With GGA-PBEsol, we obtain for InY2ScO6 (R3) a volume of 13.1 Å³ per atom. Calculations on NiCoGeSi (Pmc2_1) (ε_biax = -0.75% in the (100) plane) with GGA-PBE yield a volume of 12.7 Å³ per atom.